Computed values

Pb2HfNbO6 (space group Pmm2) / PBE / V/N: 14.1 Å³/atom
CoPdCu (space group P-3m1) / PW91 / total magnetic moment per atom: 0.63 Bohr magnetons per atom
ferroelectric lithium metaniobate / HSE06@PBE / calculated VBM–CBM gap: 5.47 eV; vs lab value: optical gap 3.8 eV (single crystal, approximate, absorption edge at 330 nm)
Ta2Nb3C5 (space group Immm), -0.75% uniaxial strain along [100] / revPBE / D(E) averaged from about 0.2 eV below to about 0.2 eV above EF: 0.342 states/eV per atom / strain energy: 0.969 meV/atom / axial stress under uniaxial loading (tensile positive): -3.767 GPa